Computed values

* α-cristobalite SiO$_{2}$(101) with 4.9 single Si-OH groups per nm², etch step (*O)3Si(OH) + HF(g) + MeOH(g) → (*O)3SiF + CH3OH(g) + H2O(g) (HF replacing OH, with MeOH as the proton's relay), surface unit cell of 1.63 nm²: rev-vdW-DF2//r2SCAN+rVV10 (remark: not checked against measurements) pre-reaction coadsorption energy of both molecules, negative when bound -1.33 eV, energy change of reaction, separated reactants to products after desorption -0.30 eV, reaction energy from the separated reactants to the adsorbed products, before desorption -1.34 eV, desorption energy (E$_{des}$) of both product molecules 1.04 eV